Computed values

compound, symmetry, functional, result
wurtzite ZnO, P63mc, DFT (r2SCAN), temperature derivative of the conduction band minimum energy at 300 K without thermal expansion -0.18 meV/K; ZPR_c at fixed lattice constants -77 meV; electron–phonon renormalisation of the conduction band minimum at 300 K with fixed lattice parameters -109 meV
GaAlP2, R3m, DFT (r2SCAN), temperature derivative of the conduction band minimum energy at 300 K without thermal expansion -0.16 meV/K; ZPR_c at fixed lattice constants -39 meV; electron–phonon renormalisation of the conduction band minimum at 300 K with fixed lattice parameters -71 meV
Hg3BeS4, I-42m, DFT (r2SCAN), VBM shift per unit temperature at 300 K excluding lattice expansion 0.06 meV/K; shift of the valence band top due to zero-point vibrations in a fixed cell 44 meV; fixed-lattice ΔE_VBM(300 K) 46 meV
BeTe, F-43m, DFT (r2SCAN), temperature derivative of the conduction band minimum energy at 300 K without thermal expansion -0.15 meV/K; ZPR_c at fixed lattice constants -59 meV; electron–phonon renormalisation of the conduction band minimum at 300 K with fixed lattice parameters -85 meV
Mg3WN4, Pmn21, DFT (r2SCAN), VBM shift per unit temperature at 300 K excluding lattice expansion 0.31 meV/K; shift of the valence band top due to zero-point vibrations in a fixed cell 186 meV; fixed-lattice ΔE_VBM(300 K) 240 meV
ZrMo2O8, C2/m, DFT (r2SCAN), temperature derivative of the conduction band minimum energy at 300 K without thermal expansion -0.15 meV/K; ZPR_c at fixed lattice constants -192 meV; electron–phonon renormalisation of the conduction band minimum at 300 K with fixed lattice parameters -214 meV
wurtzite-derived Zn3MoN4, -, DFT (r2SCAN), VBM shift per unit temperature at 300 K excluding lattice expansion 0.19 meV/K; shift of the valence band top due to zero-point vibrations in a fixed cell 112 meV; fixed-lattice ΔE_VBM(300 K) 146 meV
InGa7As8, F-43m, DFT (r2SCAN), VBM shift per unit temperature at 300 K excluding lattice expansion 0.14 meV/K; shift of the valence band top due to zero-point vibrations in a fixed cell 20 meV; fixed-lattice ΔE_VBM(300 K) 49 meV
cristobalite-like GeSe2, I-42d, DFT (r2SCAN), VBM shift per unit temperature at 300 K excluding lattice expansion 0.25 meV/K; shift of the valence band top due to zero-point vibrations in a fixed cell 36 meV; fixed-lattice ΔE_VBM(300 K) 93 meV
Li2TaNbO6, R3, DFT (r2SCAN), temperature derivative of the conduction band minimum energy at 300 K without thermal expansion -0.46 meV/K; ZPR_c at fixed lattice constants -345 meV; electron–phonon renormalisation of the conduction band minimum at 300 K with fixed lattice parameters -423 meV
Ti3O3N2, Cmcm, DFT (r2SCAN), temperature derivative of the conduction band minimum energy at 300 K without thermal expansion -0.02 meV/K; ZPR_c at fixed lattice constants -133 meV; electron–phonon renormalisation of the conduction band minimum at 300 K with fixed lattice parameters -130 meV
monoclinic Cu2GeS3, Cc, DFT (r2SCAN), temperature derivative of the conduction band minimum energy at 300 K without thermal expansion -0.18 meV/K; ZPR_c at fixed lattice constants -38 meV; electron–phonon renormalisation of the conduction band minimum at 300 K with fixed lattice parameters -72 meV